Simulation summary

We ran SCAN+rVV10 on Cd₃Hg₂SSe₄ in R3m (remark: doubtful: it includes the strain energy of another functional's geometry) and found that its formation energy is -0.47 eV per atom. We ran DFT-LDA on intermetallic Ni₈AuInSn₂ in P3m1 (remark: doubtful: it includes the strain energy of another functional's geometry) and found that its formation energy is -0.09 eV per atom. We ran DFT-LDA on intermetallic PdNiCuIn in Pmmm and found that its formation energy is -0.23 eV per atom. We ran r2SCAN meta-GGA on hafnium aluminum nitride (Hf₅Al₂N₃) in R3̄m and found that its formation energy is -1.32 eV per atom. We ran HSE06 hybrid DFT on yttrium aluminum nitride (Y₄Al₃N₇) in R3m and found that its formation energy is -1.36 eV per atom. When titanium gallium carbide (Ti₆Ga₂C) in P4/mmm is calculated with r2SCAN meta-GGA, the formation energy is -0.55 eV per atom. When intermetallic Ag₂Cu₃In₅ in P3m1 is calculated with PET-OMat-S (machine-learned potential), the formation energy is 0.12 eV per atom. When Pt₂Se₃Te₃Ti in P3m1 is calculated with mBEEF (remark: doubtful: it includes the strain energy of another functional's geometry), the formation energy is -0.58 eV per atom.